Simulation summary

| compound | case | functional | result |
|---|---|---|---|
| transition state for the gas-phase abstraction reaction Si(CH3)4 + CF3 → Si(CH2)(CH3)3 + CHF3 | reaction path with 2S+1 = 2 | ωB97X-D3(BJ) | imag. freq. (abs. value) 1787 cm-1; total Hirshfeld charge of the reactant 1 fragment 0.05 e; fragment spin population of reactant 1 0.51 |
| transition state of the gas-phase protolysis Pt(CH3)CpI2 + HI → PtCpI3 + CH4 | S = 0 pathway | ωB97X-D3(BJ) | imag. freq. (abs. value) 748 cm-1; bond length d_Pt–H of the additional bond between the two reacting species 1.98 Å; Mayer bond order for the additional inter-reactant Pt-H bond 0.14; total Hirshfeld charge of the reactant 1 fragment 0.45 e |
| transition state of the gas-phase reaction MoCp2 + Si(OOH)(OSiH3)3 → MoH(OOSi(OSiH3)3)Cp2 | triplet path; second reactant: a molecular model of a hydroperoxide; surface modeled: silica | ωB97X-D3(BJ) | imag. freq. (abs. value) 398 cm-1; total Hirshfeld charge of the reactant 1 fragment 0.64 e; fragment spin population of reactant 1 1.96 |
| SiH2FI + HF → SiH2F2 + HI TS (protolysis, gas phase) | S = 0 pathway | ωB97X-D3(BJ) | imag. freq. (abs. value) 201 cm-1; total Hirshfeld charge of the reactant 1 fragment -0.11 e |